[DFT-r2SCAN] Ce3Th2PaN6 [C2/m]: total magnetic moment per atom = 0.00 μ_B/atom
[DFT-r2SCAN] Ba2EuO3Br [P4/nmm]: distance to the convex hull = 15 meV per atom, cohesion energy = 5.18 eV atom⁻¹, density ρ = 6.00 g/cm3
[DFT-r2SCAN] NbW2Mo3 [Cmmm]: density of states at the Fermi energy = 0.43 per eV per atom
[DFT-r2SCAN] K2PtH2F8 [P2_1/c]: electric field gradient (EFG) Vzz at potassium nuclei = -1.30 ×10²¹ V/m², asymmetry parameter η of the K EFG tensor = 0.31, abs(CQ) for K = 1.89 MHz, highest NQR transition frequency for K = 0.960 MHz, electric field gradient (EFG) Vzz at hydrogen nuclei = 3.21 ×10²¹ V/m², asymmetry parameter η of the H EFG tensor = 0.02
[r2SCAN+rVV10] Ce2H2BrCl3 [P3m1]: Ce–H nearest-neighbor distance = 2.30 Å, Ce–Cl nearest-neighbor distance = 2.89 Å, H–Br nearest-neighbor distance = 3.01 Å
[DFT-r2SCAN] Ba3Pd2In9 [Immm]: average QTAIM atomic volume of Ba = 28.0 Å³, average QTAIM atomic volume of Pd = 25.1 Å³, average QTAIM atomic volume of In = 28.0 Å³
[DFT-r2SCAN] SrGeRuO6 [P-31c]: E(VB) − E(VB−1) in the spin channel of the valence-band maximum = 0.02 eV
[DFT-r2SCAN] Mg6Pd5Cu [Immm]: 4d-projected local density of states at the Fermi level per eV per palladium atom = 0.19, 3d-projected local density of states at the Fermi level per eV per copper atom = 0.081
[DFT-r2SCAN] SrLaAu2 [Fm-3m]: ε1 at 633 nm = -9.3, imaginary part of the dielectric constant at a wavelength of 633 nm = 8.7
[r2SCAN+rVV10] BaErCuSe3 [Cmcm]: abs(CQ) for Cu = 5.06 MHz, highest NQR transition frequency for Cu = 2.76 MHz
[r2SCAN+rVV10] Tl2Y2PaSe6 [C2/m]: DOS effective mass md* of the conduction band = 3.2 m0, Nc at 300 K = 1.4e+20 cm⁻³, E(next same-spin CB) − E(lowest CB) = 0.02 eV, separation between the spin-up and spin-down conduction band minima = 0.21 eV, effective hole mass for density of states calculations = 14 m0, effective density of states for holes at T = 300 K = 1.3e+21 cm⁻³
[r2SCAN+rVV10] LiEuSb [Pnma]: Pugh's ratio B/G = 1.20, longitudinal elastic wave velocity (vl) = 3.68 km s⁻¹, transverse acoustic velocity = 2.31 km s⁻¹, average acoustic velocity = 2.54 km s⁻¹, Debye characteristic temperature = 257 K, minimum lattice contribution to the thermal conductivity = 0.53 W/m·K
[DFT-r2SCAN] monoclinic gadolinium tungstate: average Bader charge of Gd = 2.29 e, average Bader charge of W = 3.03 e, average Bader charge of O = -1.14 e
[DFT-r2SCAN] Ca2Au7Ge [P-4m2]: total DOS at the Fermi energy calculated with SOC = 0.33 per eV per atom
[DFT-HSE06] alpha′-digallium trisulfide [Cc]: calculated energy band gap = 3.08 eV; vs experiment: band gap = 3.2 eV
[DFT-r2SCAN] Pd8Bi2As [P4/mmm]: unscreened Drude plasma energy = 3.68 eV, lowest unscreened intraband plasma energy over electric-field directions = 2.71 eV, energy of the lowest-lying plasmon = 19.64 eV, plasmonic quality factor −ε1/ε2 at 633 nm = 0.23, αs (opaque sample) = 39 %, daylight transmittance of a 10 nm film = 21 %